Calculated properties

Within r²SCAN, Al3 In1 La2 Pt4 (space group P-4m2, no. 115) is found to have an ε2^inter(0.5 eV) of 70, an ε2^inter(0.75 eV) of 51, an ε2^inter(1 eV) of 42, an ε2^inter(1.25 eV) of 19, an ε2^inter(1.5 eV) of 17 and an ε2^inter(2 eV) of 12.